DFT results

| crystal | symmetry | system | theory | remark | energy relative to the P-3m1 ordering with 25% unlike pairs [meV per atom] |
|---|---|---|---|---|---|
| Zr2PdAuGa2 | P3m1 | P3m1 order with 50% unlike pairs | GGA-PBEsol | doubtful: the cell's symmetry or starting geometry may have kept it from a lower structure | 8.976 |